First-principles data

gas-phase dissociative electron attachment e⁻ + RuH(iPr-amd)(CO)2 → Ru(iPr-amd)(CO)2 + H⁻, iPr-amd: N,N'-diisopropylacetamidinato by B2GP-PLYP-D3(BJ)//ωB97X-D3(BJ) (remark: not checked against measurements) → thermochemical threshold energy at 0 K 2.34 eV
gas-phase ion-pair formation e⁻ + BPhCl2 → BPhCl⁺ + Cl⁻ + e⁻ by ωB97M-V//ωB97X-D3(BJ) (remark: not checked against measurements) → thermochemical threshold energy at 0 K 7.95 eV
gas-phase dissociative ionization e⁻ + SbCl3(NHMe2) → SbCl3 + HNMe2⁺ + 2 e⁻ by ωB97M-V//ωB97X-D3(BJ) (remark: not checked against measurements) → thermochemical threshold energy at 0 K 8.81 eV
gas-phase dissociative ionization e⁻ + Fe(C2Me2)(CO)4 → Fe(CO)4⁺ + MeC≡CMe + 2 e⁻, C2Me2: 2-butyne by PBE0-D3(BJ)//ωB97X-D3(BJ) (remark: not checked against measurements; the double hybrid and the other functionals disagree; a ground state's spin is unsure) → thermochemical threshold energy at 0 K 8.33 eV
gas-phase ion-pair formation e⁻ + Si(NMe2)3(OH) → Si(NMe2)2(OH)⁻ + NMe2⁺ (rearranged) + e⁻ by B2GP-PLYP-D3(BJ)//ωB97X-D3(BJ) (remark: not checked against measurements) → thermochemical threshold energy at 0 K 8.98 eV
gas-phase dissociative ionization e⁻ + PH2(hmds) → PH(hmds) + H⁺ + 2 e⁻, hmds: bis(trimethylsilyl)amido by ωB97M-V//ωB97X-D3(BJ) (remark: not checked against measurements) → thermochemical threshold energy at 0 K 16.63 eV
gas-phase dissociative electron attachment e⁻ + Mg(tBu)2 → Mg(tBu) + tBu⁻ by PBE0-D3(BJ)//ωB97X-D3(BJ) (remark: not checked against measurements) → thermochemical threshold energy at 0 K 1.94 eV
Cl⁻ production by DEA to gas-phase ZrCl<sub>3</sub>(NCO) with ZrCl<sub>2</sub>(NCO) as the neutral fragment by CCSD(T)//ωB97X-D3(BJ) (remark: not checked against measurements) → thermochemical threshold energy at 0 K 1.42 eV
gas-phase ion-pair formation e⁻ + CoCp(CO)(OH2) → CoCp(OH2)⁻ (rearranged) + CO⁺ + e⁻ by r²SCAN-D4//ωB97X-D3(BJ) (remark: not checked against measurements; a ground state's spin is unsure) → thermochemical threshold energy at 0 K 14.04 eV
gas-phase ion-pair formation e⁻ + Pt(MeCp)Me2(NH2) → Pt(MeCp)Me2⁺ + NH2⁻ + e⁻ by PBE0-D3(BJ)//ωB97X-D3(BJ) (remark: not checked against measurements) → thermochemical threshold energy at 0 K 8.17 eV
gas-phase dissociative electron attachment e⁻ + Zr(GeH3)(NMe2)3 → Zr(NMe2)3⁻ + GeH3 by B2GP-PLYP-D3(BJ)//ωB97X-D3(BJ) (remark: not checked against measurements) → thermochemical threshold energy at 0 K 2.88 eV
gas-phase dissociative electron attachment e⁻ + VPhCl3 → VCl3 + Ph⁻ by B2GP-PLYP-D3(BJ)//ωB97X-D3(BJ) (remark: not checked against measurements) → thermochemical threshold energy at 0 K 1.51 eV